Computed values

Nb2AlC MAX phase [P6_3/mmc], Y_Nb, 1 of 16 replaced / r2SCAN+D3(BJ)-ATM+SOC (remark: doubtful: it includes the strain energy of another functional's geometry) / substitution energy E_sub 1.0 eV
Ge2ZrTiO6 [R3m], Ga substituting for Ge (site 2 of 2), 1 in 6 / WC (remark: doubtful: it includes the strain energy of another functional's geometry) / substitution energy E_sub 0.7 eV
ScAuAl [P-62c], Ag substituting for Au (next to 6 Al and 3 Sc), 1 in 12 / HSE06 hybrid DFT (remark: doubtful) / substitution energy E_sub 1.0 eV
diindium trisulfide [Pbam], Br_S (site 2 of 3), 1 of 24 replaced / r2SCAN+D3(BJ) (remark: doubtful) / substitution energy E_sub 0.7 eV